Task: estimate the vdW-DF-C09 result for zinc-blende ZnTe (+3% uniaxial strain along [111]).
Answer: effective mass of electrons 0.08 m₀
Experiment gives unstrained ZnTe (F-43m) an electron mass of 0.124 m_e (conduction band edge).

Task: estimate the GGA-PBE result for rock-salt caesium chloride.
Answer: effective mass of electrons 0.43 m₀